According to DFT-r2SCAN, tetragonal Ga<sub>2</sub>Ir<sub>4</sub>MnCr [#123] has a N(E<sub>F</sub>) including spin-orbit coupling of 0.38 per eV per atom. At the r2SCAN shifted to the HSE06 gap level, BaPbO3 [Imma] shows a static refractive index n(0) of 2.60, a high-frequency dielectric constant of 6.73, a refractive index n (λ = 589 nm) of 2.34, a long-wavelength birefringence of 0.050, an optical birefringence at 589 nm of 0.063 and an E<sub>onset</sub> (direct absorption, α = 1/μm) of 1.05 eV. According to DFT-r2SCAN, ErCrO4(OH) [P21/c] has a number of 1s electrons per hydrogen atom in filled states of 0.3 and an occupied H 1s band center relative to the valence band maximum of -5.16 eV. According to r2SCAN+rVV10, monoclinic IrTlCl<sub>6</sub> [#5] has a heat of formation of -0.90 eV/atom. At the DFT-r2SCAN level, tetragonal BaI<sub>2</sub>F<sub>8</sub> [#82] shows a first-neighbor distance r(I–F) of 2.02 Å and a first-neighbor distance r(Ba–F) of 2.66 Å. According to DFT-r2SCAN, cubic InAuAgZr [#216] has a number of 5s electrons per indium atom in filled states of 1.2, an occupied In 5s band centre relative to E<sub>F</sub> of -6.91 eV, a number of 5p electrons per indium atom in filled states of 2.7 and an occupied In 5p band centre relative to E<sub>F</sub> of -3.62 eV. According to r2SCAN+rVV10, orthorhombic ScLa<sub>3</sub>Sb<sub>2</sub> [#71] has a mean ε2 over 800–2500 nm (interband only, no Drude term) of 24. At the DFT-r2SCAN level, ScCo2RhB [P4/mmm] shows a number of 3d electrons per scandium atom in filled states of 1.8, an occupied Sc 3d band centre relative to E<sub>F</sub> of -2.60 eV, a number of 3d electrons per cobalt atom in filled states of 7.8, an occupied Co 3d band centre relative to E<sub>F</sub> of -2.21 eV, a number of 4d electrons per rhodium atom in filled states of 8.3 and an occupied Rh 4d band centre relative to E<sub>F</sub> of -3.39 eV.